First-principles data

Q: What does r2SCAN meta-GGA give for an Al vacancy defect in hexagonal Al₃Ir [No. 194] (Al sublattice, 4f sites) (remark: the lattice has imaginary phonons in one or more functionals; a host atom left its site as it relaxed)?
A: The relaxation volume in a 192-site supercell is -1.6 Å^3 and the distance from the vacancy to the nearest Al atom is 2.06 angstrom.